We ran r2SCAN on HSE06 geometries on the (Fe(Ga)–Zn(Ga)) defect complex in wurtzite gallium mononitride [No. 186] (charge -1, spin 5/2, about Cs symmetry, nucleus: Ga with 4 N at 1.91 to 1.96 Å, 3.19 Å from the atom with the most spin, mean of 2 alike) and found that its CQ(⁶⁹Ga) is -10.6 MHz and its net unpaired spin inside the atomic Voronoi polyhedron is 0.010 electrons.